Simulation summary

Q: What does LDA on r²SCAN+rVV10 geometries give for a free-standing (001) slab of polar orthorhombic (Pca21) ZrO₂ with 6 cation layers (polar axis along c, 3 H₂O adsorbed on each surface and 1 H⁺ transferred from the positive to the negative surface per 27 Å² cell) (remark: not checked against measurements; some molecules are loosely bound and turn easily; sensitive to the arrangement of H)?
A: The vacuum level on the side the polarization points toward minus that on the opposite side is 0.89 eV.

Task: estimate the r²SCAN on r²SCAN+rVV10 geometries result for a free-standing (001) film of 6 cation layers cut from polar orthorhombic (Pca21) HfO2 (polar axis c, 1×2 cell, with 3 × (F⁻ added on the positive face and O replaced by F on the negative face) per 52 Å² cell) (remark: not checked against measurements; it may have no barrier to the lower form; only metastable).
Answer: vacuum level on the side the polarization points toward minus that on the opposite side -0.60 eV

Q: What does HSE06 on r²SCAN+rVV10 geometries give for a free-standing (001) slab of polar orthorhombic (Pca21) Hf₀.₅Zr₀.₅O₂ with 6 cation layers (c is the polar axis, cation planes alternate between Hf and Zr, added ion pairs (H⁺ on the negative surface, OH⁻ on the positive), 1 per 1×2 cell of 53 Å²) (remark: not checked against measurements; sensitive to the arrangement of H)?
A: The vacuum level on the side the polarization points toward minus that on the opposite side is 1.10 eV.